- MnFe2Co3 [P2/m]: DFT-PBEsol formation energy 0.0 eV per atom
- orthorhombic Ni3Mo3Al5Ti [Cmm2]: MACE-MPA-0 (machine-learned potential) formation energy -0.4 eV per atom
- orthorhombic ordered Nb3Mo1.5W0.5 [Amm2]: hybrid DFT (HSE06) formation energy -0.1 eV per atom
- Ti6Al3CN2 [C2/m]: r2SCAN-L (remark: doubtful: it includes the strain energy of another functional's geometry) formation energy -1.0 eV per atom
- tetragonal Tl4Hg3CdCl4 [I-42m]: PET-OMat-S (machine-learned potential) formation energy -0.7 eV per atom
- tetragonal V2ZrScP2 [I4mm]: PET-OMAD-S (machine-learned potential) formation energy -1.2 eV per atom
- trigonal IrTlTe2 [P-3m1]: DFT-PBEsol formation energy -0.2 eV per atom
- Al2In2AsBi3 [Pmm2]: SevenNet-l3i5 (machine-learned potential) formation energy 0.0 eV per atom
- orthorhombic Al2Ga2N3As [Cmm2]: PBEsol+D3(BJ) (remark: doubtful: it includes the strain energy of another functional's geometry) formation energy -0.6 eV per atom
- trigonal Ga2BAs3 [P3m1]: revTPSS (remark: doubtful: it includes the strain energy of another functional's geometry) formation energy 0.0 eV per atom
- orthorhombic GaAlBaSe4 [Ama2]: SOGGA11 formation energy -1.2 eV per atom
- monoclinic K2CN2 [C2/m]: DFT (LDA) (remark: doubtful: it includes the strain energy of another functional's geometry) formation energy -0.6 eV per atom
- TiNbGe2As2 [P4mm]: DFT (LDA) formation energy -0.6 eV per atom
- monoclinic AlGe3C3N [Pm]: DFT (r2SCAN) formation energy -0.1 eV per atom
- tetragonal GaZnBa2 [P4/mmm]: PET-OMat-S (machine-learned potential) formation energy -0.2 eV per atom
- orthorhombic ordered Mg0.5Cd0.5Te [Amm2]: MACE-MPA-0 (machine-learned potential) formation energy -0.6 eV per atom
- tetragonal YLiS2 [I4_1/amd]: TPSS (remark: doubtful: it includes the strain energy of another functional's geometry) formation energy -2.0 eV per atom
- Mg2PbSnS4 [Pmm2]: MACE-MPA-0 (machine-learned potential) formation energy -0.9 eV per atom
- orthorhombic Zn3Pd2NiRh3Al3 [Imm2]: MACE-MPA-0 (machine-learned potential) formation energy -0.7 eV per atom
- AgRuGa [Pmmm]: DFT (r2SCAN) formation energy 0.1 eV per atom
- rhombohedral Ga3In2As4Sb [R3m]: PET-MAD-S 1.6 (machine-learned potential) formation energy -0.3 eV per atom
- tetragonal TaTiHf2N [P4/mmm]: SevenNet-0 (machine-learned potential) formation energy -0.6 eV per atom
- rhombohedral SrKSCl [R3m]: DFT-PBEsol formation energy -2.0 eV per atom
- tetragonal K2SCl4IBr [I4]: DFT (r2SCAN) formation energy -1.1 eV per atom
- tetragonal InRu3Y4 [P4/mmm]: hybrid DFT (HSE06) (remark: doubtful: it includes the strain energy of another functional's geometry) formation energy -0.5 eV per atom
- tetragonal GaNaGeSe4 [I-4]: DFT (r2SCAN) formation energy -0.7 eV per atom
- hexagonal CuTi3N [P6_3/mmc]: PET-OMat-S (machine-learned potential) formation energy -0.7 eV per atom
- orthorhombic Cu3CrTe2Se2 [Cmm2]: MS-B86bl formation energy -0.2 eV per atom
- MnPt2Ni9 [P-3m1]: SOGGA11 formation energy -0.1 eV per atom
- trigonal AlGa4InN6 [P3m1]: PET-MAD-S 1.6 (machine-learned potential) formation energy -0.7 eV per atom
- Au6Pd [P4/mmm]: SevenNet-l3i5 (machine-learned potential) formation energy 0.0 eV per atom
- orthorhombic InGa3PBi3 [Pmm2]: AM05 formation energy 0.0 eV per atom